Calculated properties

formula; space group; system; method; result
ReRuTi2; #225; -; GGA-PBE; lattice parameter a 6.200 Å
O6SnSr2Ti; #225; -; GGA-PBE; calculated energy gap 3.30 eV
scheelite-type yttrium arsenate(001) surface; -; t_film = 5.6 Å; GGA-PBEsol; electron affinity (EA) 3.66 eV
CTaV; #156; neutral vanadium on the Ta site, 27-atom supercell; r²SCAN; electronic DOS in a window of about ±0.4 eV centered on the Fermi energy 0.437 states/eV per atom
SnO2 (tin dioxide); #87; (100) surface, t_film = 5.4 Å; GGA-PBE; γ_surf 0.84 J m⁻²
C2NTi2V(110) surface; #107; t_film = 6.3 Å; GGA-PBEsol; electronic DOS in a window of about ±0.2 eV centered on the Fermi energy 0.347 states/eV per atom
CrFeTe2(10-10) surface; #164; t_film = 13.9 Å; GGA-PBE; net spin moment 1.07 μB per atom
MgO3Zn2; #25; Ag incorporated on the Zn sublattice (site 3 of 3), 12.5% Ag doping; r²SCAN; "net spin magnetic moment per cell 1 μB; largest local magnetic moment (spin contribution) 0.278 μB"